Calculated properties

At the HISS level, V_Si near the interface of SiO2 on strain-relaxed Si0.75Ge0.25(001) (1.2 Å into the Si0.75Ge0.25 from interface 1, at a site bonded to 1 Ge + 1 O + 2 Si) (remark: one site in one model; includes a wider rearrangement of the stack; the carrier is trapped on other atoms nearby; its rebonding leaves an atom further out short of a bond; the same calculation in HSE06 missed its lab check) shows a transition level above valence band of Si0.75Ge0.25 (+1/0) of 0.23 eV.
At the DD-r2SCAN level, Hf_{Ga} in 3C-GaP (M_tot = 1 μ_B at q = 0, M_tot = 2 μ_B at q = -1) (remark: such values missed their lab check) shows a vertical emission energy if radiative (electron capture at charge 0) of 0.19 eV, a vertical photoionization energy (electron release from charge -1) of 0.33 eV, a vertical emission energy if radiative (hole capture at charge -1) of 2.02 eV and a vertical photoionization energy (hole release from charge 0) of 2.17 eV.
At the optB88-vdW//rev-vdW-DF2 level, Al(CH3)Cl2 on the Al-terminated (110) surface of D0₂₃ ZrAl3 (remark: the same calculation in rev-vdW-DF2 missed its lab check) shows an adsorption energy (negative if bound) of -1.92 eV and a formation energy (against Al(s), CH4(g), HCl(g) and H2(g)) of -3.70 eV.
According to rev-vdW-DF2//r2SCAN+rVV10, the reaction N-H* + Ge(NMe2)4 → N-Ge(NMe2)3* + HNMe2 (first ligand exchange) on β-Si3N4(0001) functionalized with 6.0 NH2 and 6.0 NH per square nanometer (1.50 nm² surface cell) (remark: not checked against measurements) has an adsorption energy before reaction (negative if bound) of -0.66 eV, a reaction energy (from the separated reactants to the separated products) of -0.16 eV, a reaction energy (from the separated reactants to the separated products, at the best site found) of -0.33 eV, a reaction energy (from the separated reactants to the adsorbed products, before desorption) of -0.60 eV and a desorption energy of the gaseous product of 0.44 eV.
At the r²SCAN level, an O atom (bonded to 2 In and 2 Ga at 1.85 to 2.50 Å) in amorphous In-Ga oxide (In:Ga = 1:1) (defect-free, quenched sample 5) (remark: such values missed their lab check; a learned potential made the glass) shows a quadrupole coupling C_Q of ¹⁷O of 3.59 MHz and a field-gradient asymmetry η of 0.77.
At the r2SCAN+rVV10//rev-vdW-DF2 level, the reaction CH2C* → CHC* + H* on Si/Ti-terminated Ti5Si3(0001) (remark: the same calculation in rev-vdW-DF2 missed its lab check; run without spin, with rev-vdW-DF2's change with spin added; the program warned about an electronic state; an adsorbed atom has sunk below the surface) shows an activation barrier from the adsorbed reactant of 0.50 eV.
According to TASK on r2SCAN geometries, Zn2SnO4 (P4122) with 12.5% Hf substitution for Sn (1.5×10²¹ cm⁻³) (neutral dopants arranged periodically, fixed undoped r2SCAN cell, without spin-orbit interaction) (remark: the same calculation in HSE06 missed its lab check) has a calculated change in the band gap on doping (between the host-like band edges) of 0.171 eV.
At the r2SCAN+rVV10 level, EtOH adsorbed on diamond(111), with one H on each top C atom (coverage 1.14 per nm², intact) shows a net Bader charge on the adsorbate of -0.02 e and a vacuum level shift on adsorption of -0.54 eV.
According to HISS, an N vacancy with added O near the interface of Al2O3 on Al0.25Ga0.75N(0001) (1.5 Å into the Al0.25Ga0.75N from interface 1, the Ga face, (0001), of Al0.25Ga0.75N against Al2O3) (remark: one site in one model; the defect moves or rebonds away from this site; not checked against measurements) has a binding energy (positive if bound) relative to a free O atom (charge +1 before and after) of 7.45 eV and a binding energy (positive if bound) relative to a free O atom (Fermi level at mid-gap of Al0.25Ga0.75N) of 7.45 eV.
At the r²SCAN level, an In atom (bonded to 6 O at 2.13 to 2.48 Å) in indium gallium oxide (amorphous, 2 In per 1 Ga) (quenched structure 6, no defects) (remark: such values missed their lab check, which had only other elements; a learned potential made the glass) shows a quadrupole coupling C_Q of ¹¹⁵In of 244 MHz and a field-gradient asymmetry η of 0.19.
According to HISS, the Al_{Si}-N_{Si} complex in diamond cubic Si (M_tot = 0 μ_B at q = 0, M_tot = 1 μ_B at q = -1) has a mass-weighted displacement ΔQ between the charge states (0/-1) of 4.87 amu^½ Å and a largest displacement of an atom between the charge states (0/-1) of 0.61 Å.
According to r²SCAN, an In atom (bonded to 6 O; 3.45 Å from the defect) at an O vacancy holding one H (charge -1; as H on metal; the missing O was bonded to 3 In and 1 Ga; nearest metals In at 1.9 Å, In at 2.0 Å, Ga at 2.1 Å, In at 2.7 Å and Ga at 3.7 Å) in indium gallium oxide (amorphous, 3 In per 1 Ga) (remark: not checked against measurements; a learned potential made the glass; it may ionize in a larger cell; metals trap two of the electrons, and in HSE06 such forms are almost never as stable as charge +1; without the cell's charged background, about 0.2 eV higher per unit of positive charge; with the core hole its sign may differ) has an initial-state In 1s binding-energy shift (relative to its element's mean in the defect-free film) of 0.19 eV and an initial-state In 1s binding-energy shift (relative to the same atom without the defect) of 0.22 eV.
According to r²SCAN, an O atom (bonded to 2 In and 2 Zn; to 2 In and 1 Zn without the defect; 2.62 Å from the defect) at an O vacancy holding one H (charge -1; as H on metal; the missing O was bonded to 2 In and 2 Zn; nearest metals Zn at 1.7 Å, In at 1.9 Å, Zn at 2.2 Å, In at 2.4 Å and Zn at 3.3 Å) in In-Ga-Zn oxide (amorphous, 3:1:1 metal atomic ratio) (remark: not checked against measurements; a learned potential made the glass; it may ionize in a larger cell; metals trap two of the electrons, and in HSE06 such forms are almost never as stable as charge +1; without the cell's charged background, about 0.2 eV higher per unit of positive charge; with the core hole its sign may differ) has an initial-state O 1s binding-energy shift (relative to its element's mean in the defect-free film) of 0.08 eV and an initial-state O 1s binding-energy shift (relative to the same atom without the defect) of 0.26 eV.
At the PBEsol on HSE06 geometries level, Te_{O} in monoclinic ZrO2 (charge +1, spin 1/2, on the O site with 3 Zr at a mean 2.09 Å, about C1 symmetry, nucleus: Te with 2 O at 2.40 to 2.64 Å and 4 Zr at 2.60 to 2.96 Å, part of the defect and with the most spin) (remark: this charge is never the stable one; the isotropic part lacks core polarization; in a test radical the isotropic part was over 25% off the all-electron value) shows an isotropic ¹²⁵Te hyperfine coupling a of -159 MHz and an axial ¹²⁵Te hyperfine coupling b (A∥ = a + 2b) of -624 MHz.
According to harmonic transition-state theory on rev-vdW-DF2, the elementary step Ir(hfac)(CO)2* → Ir(CF3C(O)CC(CF3)O)(CO)2* + H* on B-precovered Ir(211) (2.2 B/nm²) (1.82 nm² cell, hfac: hexafluoroacetylacetonate) (remark: this method missed its lab check on clean surfaces' barriers; may be too fast, as any rise to the separated fragments isn't counted) has a log10 of the forward rate constant in s⁻¹ (200 °C) of 2.9, a log10 of the forward rate constant in s⁻¹ (300 °C) of 4.7, a log10 of the forward rate constant in s⁻¹ (400 °C) of 5.9 and a log10 of the reaction probability per collision from the gas (300 °C) of 0.0.
According to r²SCAN, the recoil ejection of HfCl2 from the surface of rearranged form of bare monoclinic HfO2(001), then modified (added HCl: 5.7 per nm²) (whole HfCl2 group kicked away from the surface along its normal, ligands shared with neighbours included, 5 Hf-O and 1 Cl-Hf surface bonds, Hf 2.20 Å below the topmost atom, 1.06 nm² slab cell at 0 K) has a mean length of its Hf-O bonds to the surface (before the kick) of 2.11 Å, a length of its Cl-Hf bond to the surface (before the kick) of 2.70 Å, a mean Hf-Cl bond length within the group (before the kick) of 2.59 Å, a total Bader charge of the group (before the kick) of 1.20 e, a Bader charge of the kicked Hf (before the kick) of 2.60 e and a mean Bader charge of the Hf bonded to it (before the kick) of 2.59 e.
At the r2SCAN+rVV10 level, the ligand transfer F* + GaCl3 → Cl* + GaFCl2, which hands Cl to a top In atom (originally bonded to 3 O and 3 F) on fluorinated bixbyite In2O3(111), with 3.4 F per nm² (1.78 nm² cell) shows a Bader charge of the reacting In atom at the transition state of 1.96 e, a Bader charge of the reacting F atom at the transition state of -0.79 e, a Bader charge of the reacting Ga atom at the transition state of 1.84 e and a Bader charge of the reacting Cl atom at the transition state of -0.61 e.
At the transition-state theory on HSE06-D3(BJ)//r2SCAN+rVV10 with a CCSD(T) cluster correction level, the etch step (*NH)Si(CH3)3 + H2O(g) → *NH2 + Si(CH3)3(OH)(g) (H2O breaking the last Si-N back bond) on α-cristobalite SiO2(101) with 4.9 single silanols per nm² (1.63 nm² cell) (remark: r2SCAN+rVV10 missed its lab check on barriers; a lower path may exist) shows a log10 of the rate of crossing the barrier in s⁻¹ (from the gas at 1 Torr, per free site, 25 °C) of -11.4, a log10 of the rate of crossing the barrier in s⁻¹ (from the gas at 1 Torr, per free site, 250 °C) of -6.2, a log10 of the rate of crossing the barrier in s⁻¹ (from the gas at 1 Torr, per free site, 600 °C) of -3.4, a log10 of the rate constant of crossing the barrier in s⁻¹ (from the adsorbed state, 25 °C) of -10.8, a log10 of the rate constant of crossing the barrier in s⁻¹ (from the adsorbed state, 250 °C) of -1.4 and a log10 of the rate constant of crossing the barrier in s⁻¹ (from the adsorbed state, 600 °C) of 3.5.
According to binary-encounter-Bethe (BEB) theory on Hartree-Fock orbitals with an ωB97M-V threshold, gaseous V(NHMe)4 (name: tetrakis(methylamido)vanadium) (remark: not checked against measurements) has a total electron-impact ionization cross section at 50 eV of 22.7 Å², a total electron-impact ionization cross section at 70 eV of 24.3 Å², a total electron-impact ionization cross section at 100 eV of 24.0 Å², a total electron-impact ionization cross section at 200 eV of 19.4 Å², a total electron-impact ionization cross section at 500 eV of 11.6 Å² and a total electron-impact ionization cross section at 1000 eV of 7.08 Å².
According to ωB97M-V/SMD//B3LYP-D4, the wet-etch step in which aqueous NH2OH, reacting through its O, breaks the Si-O bond of Si(OSiH3)2F-OSiH3 (cluster model for SiO2) (associative pathway, 3 additional explicit waters, etchant concentration 1 mol/L) (remark: this method missed its lab check; in ωB97M-V/SMD it lies below a neighboring minimum, so is no barrier from that side) has a Gibbs energy of the second transition state relative to the separated reactants (H transfer, 25 °C) of 70.7 kJ/mol and a Gibbs energy of the third transition state relative to the separated reactants (Si-O breaks, 25 °C) of 71.9 kJ/mol.
At the ωB97M-V/C-PCM//B3LYP-D4 level, the breaking of the Si-O bond in a cluster model of SiO2, SiF3-OSi(OH)3, on reaction with F⁻ in the aqueous phase (no added explicit water, 1 mol L⁻¹ etchant, associative reaction path) (remark: this method missed its lab check; the change with temperature is unreliable; rough, as its top isn't a saddle; with so few waters the barrier may be far off) shows a log10 of the Eyring rate per bond in s⁻¹ (80 °C, 1 mol/L of etchant) of -11.5.
According to optB88-vdW//rev-vdW-DF2, the reaction Ru(EtCp)* → Ru(cyclo[C(CH2CH2)CHCHCHCH])* + H* on Al/Ru-terminated RuAl(110) (remark: this method puts whole depositions too far uphill) has a reaction energy (each species adsorbed separately) of 0.26 eV.
At the r2SCAN on HSE06 geometries level, the Li_{Ga}-Mn_{Ga} complex in alpha-GaN (charge +1, spin 1/2, about Cs symmetry, nucleus: Ga with 4 N at 1.92 to 2.03 Å, 3.2 Å from the atom with the most spin, mean of 2 alike) (remark: the ground state is unsure; may not be the lowest state of this charge; may be spin-contaminated) shows a quadrupole coupling eQVzz/h of ⁶⁹Ga of 23.5 MHz and a net spin on the atom (in its Voronoi cell) of 0.009 electrons.
According to r2SCAN on PBEsol geometries, a-Ru45Al30C25 (quenched from the melt) (remark: some light atoms bonded to each other; a learned potential made the glass) has a density of states at the Fermi level of 0.44 states/(eV atom).
According to ωB97M-V/C-PCM//B3LYP-D4, the aqueous hydrolysis by water of the Y-O bond in the yttrium silicate cluster model Y(OH)2(H2O)-OSi(OH)3 (model with 3 extra explicit waters, bond hydrolysis in pure water) (remark: this method missed its lab check; includes the metal's uptake of water; the metal may hold too few waters; forms with a further bridge, which can be much lower, were left out) has a Gibbs energy of the transition state relative to the separated reactants (Y-O breaks, 25 °C) of -47.2 kJ/mol.
At the HSE06 on r2SCAN geometries level, an O atom (bonded to 2 Ga and 2 Zn; 3.36 Å from the defect) at interstitial H (charge -1; as a hydroxyl; nearest metals Ga at 2.4 Å, Ga at 2.6 Å, Zn at 2.6 Å, Ga at 2.7 Å and Zn at 2.9 Å) in gallium zinc oxide (amorphous, 5 Ga per 1 Zn) (remark: such values missed their lab check; a learned potential made the glass; metals trap two of the electrons; includes a lasting rearrangement of the glass; the sign means little, as η is near 1) shows a quadrupole coupling C_Q of ¹⁷O of -3.01 MHz.
According to RPBE on rescaled r2SCAN geometries, one oxygen atom introduced into the amorphous Cu50Zr50 structure (highest transition state along the easiest infinite diffusion path in a single cell, Zr neighbor distances 1.98/2.03/2.05 Å, no ZPVE) (remark: not checked against measurements; a site's energy may be too low, if the glass itself settled; a most stable site has a host atom moved to another place, and a lower one may have been missed; for H in metallic glasses such barriers are mostly above the measured ones; a learned potential made the glass) has an activation energy of diffusion of 1.66 eV.
According to r2SCAN+rVV10, a Hf atom (in C4H13HfN2O; bonded to O and 2 N, and to 3 O of the surface) of the adsorbed product of the step O-Hf(NMe2)3* + H2O → O-Hf(NMe2)2(OH)* + HNMe2 (earlier: Hf(NMe2)4 binds at O-H and loses NMe2 as HNMe2) on La2O3(0001) (hexagonal, hydroxylated, 10.0 OH/nm²) (adsorbed at an areal density of 0.83/nm²) (remark: one of several forms of this termination; the surface is metastable, as it has a lower form; the product may have lower forms) has a bond length Hf-O of 2.08 Å, a shortest bond length Hf-N of 2.08 Å, a longest bond length Hf-N of 2.17 Å, a shortest bond length Hf-O (to the surface) of 1.99 Å, a longest bond length Hf-O (to the surface) of 2.35 Å and a height above the adsorbate-free surface's top heavy atom of 1.2 Å.
At the DD-PBE0 on HSE06 geometries level, the C_{Al}-Zn_{Al} complex in α-Al2O3 (charge +3, spin 3/2, about C3 symmetry, nucleus: O with 4 Al at 1.87 to 2.00 Å, 2.28 Å from the atom with the most spin, mean of 3 alike) (remark: a state with opposed spins is lower; the ground state is unsure) shows an isotropic ¹⁷O hyperfine coupling a of -11.2 MHz, an axial ¹⁷O hyperfine coupling b (A∥ = a + 2b) of -8.46 MHz, a quadrupole coupling eQVzz/h of ¹⁷O of 3.14 MHz and a net spin on the atom (in its Voronoi cell) of 0.143 electrons.
According to rev-vdW-DF2, a 6-atom Nb nanocluster on a single-layer 1T-PtSe2 nanosheet (lowest-energy isomer identified, without surface reaction) (remark: the same calculation in r2SCAN+rVV10 missed its lab check; a much lower form may have been missed; a larger cell may hold a lower, longer shape; rests on an intact structure that is metastable against reacting with the surface; the flat form isn't level) has an energy per atom relative to the bulk metal of 1.99 eV and an energy to split into adsorbed clusters of 3 and 3 atoms of 2.30 eV.
According to r2SCAN on HSE06 geometries, Co_{i} in diamond-cubic Ge (at the measured lattice, charge +1, spin 1, about Td symmetry, nucleus: Ge with 4 Ge at 2.44 to 2.45 Å, 4.98 Å from the atom with the most spin, mean of 4 alike) (remark: the isotropic part lacks core polarization) has an isotropic ⁷³Ge hyperfine coupling a of 1.19 MHz and an axial ⁷³Ge hyperfine coupling b (A∥ = a + 2b) of 0.01 MHz.
At the RPBE//r2SCAN+rVV10 level, the reaction O-SnCl3* + H2O → O-SnCl2(OH)* + HCl (co-reactant's ligand exchange; following O-H* + SnCl4 → O-SnCl3* + HCl; the grafted Sn is bonded to one O and two OH of the surface) on β-Ga2O3(010), hydroxylated, terminal OH 5.8 nm⁻², bridging OH 5.8 nm⁻² (surface cell area 1.37 nm²) (remark: not checked against measurements) shows an adsorption energy before reaction (negative if bound) of -0.09 eV, a reaction energy (from the separated reactants to the separated products) of 0.47 eV and a reaction energy (from the separated reactants to the separated products, at the best site found) of 0.30 eV.